According to DFT-r2SCAN, hexagonal Ni2In in P63/mmc has a number of electrons in occupied 3d states per Ni atom of 8.9, a nickel 3d band centre (filled states only, Fermi level at zero) of -1.49 eV, a number of electrons in occupied 5s states per In atom of 1.2, an indium 5s band centre (filled states only, Fermi level at zero) of -6.35 eV, a number of electrons in occupied 5p states per In atom of 2.5 and an indium 5p band centre (filled states only, Fermi level at zero) of -3.61 eV.

According to DFT-r2SCAN, Co2Rh4Ir5 intermetallic in C2/m has an average QTAIM atomic volume of Co of 10.0 Å^3, an average QTAIM atomic volume of Rh of 13.7 Å^3 and an average QTAIM atomic volume of Ir of 14.8 Å^3.

At the r²SCAN+SOC level, defect chalcopyrite zinc indium telluride shows a SOC-induced split-off energy of the valence band of 0.81 eV, a valence-band spin splitting of 2 meV, a valence-band spin-splitting coefficient α of 0.21 eV Å, a spin-splitting energy ΔE (CB) of 2 meV and a CB spin-splitting coefficient α of 0.28 eV Å.

At the r²SCAN+rVV10 level, BaNi4Bi12 in Im-3 shows an imaginary part of the dielectric constant due to interband transitions at 0.5 eV of 83, an imaginary part of the dielectric constant due to interband transitions at 0.75 eV of 45, an imaginary part of the dielectric constant due to interband transitions at 1 eV of 40, an imaginary part of the dielectric constant due to interband transitions at 1.25 eV of 46, an imaginary part of the dielectric constant due to interband transitions at 1.5 eV of 41 and an imaginary part of the dielectric constant due to interband transitions at 2 eV of 23.

According to DFT-r2SCAN, Pt3Ba2SbO12 in R-3m has an average QTAIM atomic volume of Ba of 27.1 Å^3, an average QTAIM atomic volume of Pt of 11.8 Å^3, an average QTAIM atomic volume of Sb of 9.1 Å^3 and an average QTAIM atomic volume of O of 12.8 Å^3.

At the DFT-r2SCAN level, Y2IrAl4Ge2 (yttrium iridium aluminum germanide) in I4/mmm shows a wavelength of the reflectance dip of 600 nm and a reflectivity at the bottom of the spectral dip of 41 %.

At the DFT-r2SCAN level, Nb3VB7 (niobium vanadium boride) in Cmcm shows a 400–700 nm absorption cross section per volume of a sphere in water in the small-particle limit of 15 μm²/μm³ and a 700–1350 nm absorption cross section per volume of a sphere in water in the small-particle limit of 4.1 μm²/μm³.

At the DFT-HSE06 level, Nb2Ga2Cu3CaO12 in Pn-3 shows a largest unsigned sphere-projected magnetic moment among copper sites of 0.74 μ_B.

According to DFT-r2SCAN, V4CrRu5 in P4/mmm has a partial DOS of V 3d states at EF per eV and V atom of 1.11, a partial DOS of Cr 3d states at EF per eV and Cr atom of 0.87 and a partial DOS of Ru 4d states at EF per eV and Ru atom of 0.48.

At the DFT-r2SCAN level, MnFe2SnN in P4/mmm shows a V/N of 13 Å^3/atom.

At the DFT-r2SCAN level, La4Au3Ge (lanthanum gold germanide) in Pmm2 shows an incompressibility of 67 GPa.

According to r²SCAN+rVV10 shifted to the HSE06 gap, RbPbSmBr6 (rubidium lead samarium bromide) in P-31c (remark: 4f levels left out) has an energy at which direct absorption first reaches 1 per micrometre of 5.02 eV, a calculated absorption onset relative to the band gap of 0.02 eV, an energy at which direct absorption first reaches 10 per micrometre of 5.02 eV, a linear absorption coefficient (direct transitions, 589 nm) of 0.00 per μm and a η_max of an ideal 0.5 μm thick solar cell (direct transitions only) of 0.0 %.

At the r²SCAN+rVV10 level, TlPuGeS3 in P21/m shows an electron effective mass for density of states calculations of 2.7 m_0, a Nc at 300 K of 1.1e+20 cm⁻³, a separation between the lowest conduction band and the next one of the same spin of 0.04 eV, a mdh* of 19 m_0, a hole effective density of states (Nv) at 300 K of 2.1e+21 cm⁻³ and an E(VB) − E(VB−1) in the spin channel of the valence-band maximum of 0.00 eV.

According to DFT-r2SCAN, Nb2P (niobium phosphide) in Pmma has a shear modulus of elasticity of 115 GPa, a Young's modulus E of 291 GPa, a Poisson's ratio (μ) of 0.27, a density of 7.51 g/cm^3, a modulus of hydrostatic compression of 211 GPa and a universal elastic anisotropy (AU) of 0.05.

According to r²SCAN+rVV10, Pb3CuO4 (lead copper oxide) in Cmcm has a Cu–O nearest-neighbor distance of 1.90 angstrom and a Pb–O nearest-neighbor distance of 2.28 angstrom.

At the r²SCAN+U+rVV10 level, MnTeCl6 in C2/m shows a calculated bandgap of 2.8 eV.